reaction Ru(C2H5)Cp(CO)2* → Ru(C2H4)Cp(CO)2* + H* on Ru(0001) precovered with 5.0 C2H5 per nm², slab cell with a surface area of 1.59 nm² by optB88-vdW//rev-vdW-DF2 (remark: the same calculation in rev-vdW-DF2 missed its lab check on clean surfaces' barriers; the layer rearranges into a higher form than its reference, and a lower one may exist; the search may have missed a lower arrangement of the layer) => forward activation barrier from the adsorbed reactant 1.27 eV, TS energy vs. gas-phase reactant -0.10 eV